Sr4SbTe2Cl in I4/mmm, tetragonal, +2.4% equibiaxial strain in (100), other strain components zero; GGA-PBEsol (remark: without LO-TO splitting); highest-frequency Γ mode without LO–TO splitting: 141 cm-1